Computed values

Calculations on tetramethylethylenediamine adsorbed on α-cristobalite SiO2(101) with 4.9 single silanols per nm² (coverage 0.61 per nm², intact) with r2SCAN+rVV10 (remark: this method missed its lab check) yield an adsorption energy (negative if bound) of -1.41 eV.